First-principles data

Task: estimate the PBE result for GaScSi2O7 (space group C2).
Answer: hole mass (harmonic mean over directions) 2.232 m_e

Q: What does LDA give for LuAgZnP₂ (space group P3m1, no. 156) (remark: doubtful: the gap is so narrow that the bands may be inverted)?
A: The hole mass (harmonic mean over directions) is 0.153 m_e.

Q: What does PBE give for 4H-ZnS (space group P63mc) (-1.5% biaxial strain in the (0001) plane)?
A: The hole mass (harmonic mean over directions) is 0.432 m_e, the energy relative to the unstrained cell is 4.561 meV/atom and the mean in-plane stress, positive in tension is -2.282 GPa.
Experimentally, unstrained ZnS (phase not stated) has a hole mass of 0.59 m_e.

Q: What does r2SCAN+D3(BJ) give for CdI2-type SnSe₂?
A: The hole mass (harmonic mean over directions) is 0.928 m_e.

Task: estimate the PBE result for monoclinic WO₃ (space group P2₁/c, no. 14) (sheared by +1.8% between the [100] and [010] axes) (remark: doubtful: the cell may not be fully relaxed).
Answer: hole mass (harmonic mean over directions) 1.690 m_e, energy relative to the unstrained cell 0.913 meV/atom and shear stress 1.111 GPa

Task: estimate the PBE result for Sc2Al3BN6 (space group Cm).
Answer: hole mass (harmonic mean over directions) 0.767 m_e

Task: estimate the WC result for Li₄NCl (space group R3̄m, no. 166) (remark: doubtful).
Answer: hole mass (harmonic mean over directions) 0.924 m_e

Q: What does r2SCAN give for cubic Ba₂BiTaO₆ (+1% [111] uniaxial strain) (remark: doubtful)?
A: The hole mass (harmonic mean over directions) is 0.360 m_e.